Simulation summary

r²SCAN gives Ga7Mg3Pd4 (space group C2/m) an average Mg Bader charge of 1.57 e, an average Pd Bader charge of -1.22 e and an average Ga Bader charge of 0.03 e.

r²SCAN+U predicts that copper(II) molybdate (CuMoO4) (space group P-1) has an average Cu Bader charge of 1.32 e, an average Mo Bader charge of 2.83 e and an average O Bader charge of -1.04 e.

r²SCAN+rVV10 predicts that Bi2Mg2Sr (space group C2/m) has an average Sr Bader charge of 1.45 e, an average Mg Bader charge of 1.50 e and an average Bi Bader charge of -2.23 e.

r²SCAN+U predicts that CuO8S2Sr (space group P-1) has an average Sr Bader charge of 1.73 e, an average Cu Bader charge of 1.40 e, an average S Bader charge of 4.06 e and an average O Bader charge of -1.41 e.

r²SCAN predicts that Ba2Ga7Zn (space group P-4m2) has an average Ba Bader charge of 1.20 e, an average Zn Bader charge of -0.14 e and an average Ga Bader charge of -0.32 e.

r²SCAN gives Co5Pt6Cu (space group Cmmm) an average Co Bader charge of 0.60 e, an average Pt Bader charge of -0.55 e and an average Cu Bader charge of 0.35 e.

r²SCAN gives IrRhSnZr (space group I-4m2) an average Zr Bader charge of 1.70 e, an average Rh Bader charge of -0.79 e, an average Ir Bader charge of -1.35 e and an average Sn Bader charge of 0.43 e.

r²SCAN+rVV10 gives C14H10ClN3S2 (space group P21) an average C Bader charge of 0.20 e, an average H Bader charge of 0.09 e, an average N Bader charge of -1.29 e, an average S Bader charge of 0.20 e and an average Cl Bader charge of -0.25 e.

r²SCAN predicts that CrP2O8 (space group C2/c) has an average Cr Bader charge of 2.21 e, an average P Bader charge of 3.88 e and an average O Bader charge of -1.25 e.

r²SCAN gives AlPtZr (space group P-62c) an average Zr Bader charge of 1.72 e, an average Pt Bader charge of -3.25 e and an average Al Bader charge of 1.53 e.

r²SCAN gives ScZr2TiO (space group P4/mmm) an average Sc Bader charge of 1.24 e, an average Zr Bader charge of 0.32 e, an average Ti Bader charge of -0.33 e and an average O Bader charge of -1.56 e.

r²SCAN+rVV10 gives AtRb3Sb (space group C2/m) an average Rb Bader charge of 0.74 e, an average Sb Bader charge of -1.39 e and an average At Bader charge of -0.84 e.